Simulation summary

| Crystal | Case | Theory | Remark | Share of the named motion in the band [%] |
|---|---|---|---|---|
| hydroxylated (101) face of α-cristobalite SiO₂ with 4.9 OH nm⁻² present as single silanols | band of the Ru-N stretch of NH2 bonded to N and Ru (mixed with the skeletal bend at NH bonded to N and Ru; one mode per cell) at the reacting site after the step O-Ru(EtCp)* + N2H4 → O-Ru(NHNH2)* + EtCpH (earlier: Ru(EtCp)(dmpd) binds at O-H and loses dmpd as Hdmpd; dmpd = 2,4-dimethylpentadienyl), cell covering 1.6 square nanometres | r2SCAN+rVV10 | the product may have lower forms; less sure, as it couples to atoms that were held | 63 |
| amorphous InGaZnO₄ with a surface OH density of 6.9 nm⁻² | band of the rock of CH3 bonded to Al (2 modes per cell) at the reacting site before the step O-AlMe(OiPr)* + H2O → O-Al(OH)(OiPr)* + CH4 (earlier: AlMe2(OiPr) monomer binds at O-H and loses Me as CH4), cell covering 1.2 square nanometres | r2SCAN+rVV10 | one small patch, and a learned potential made the glass | 64 |